Simulation summary

Formula  Case  Method  Transition-state interatomic distance of the Si–Si bond made in the reaction [Å]  TS distance between the Cl and H atoms that become bonded [Å]  Transition-state interatomic distance of the Si–Cl bond broken in the reaction [Å]  Transition-state interatomic distance of the Si–H bond broken in the reaction [Å]  Lower bound on the TS imaginary frequency [cm^-1]
hydrogen-terminated Si(001)-2×1 surface with SB steps in the rebonded configuration  reaction SiHCl3(g) + H* → SiHCl2* + HCl(g) (exchange with a surface group; the two bonds swap partners) at a surface Si atom that is rebonded to a step, 4.73 nm² cell  r2SCAN+rVV10  2.71  1.91  2.87  1.74  522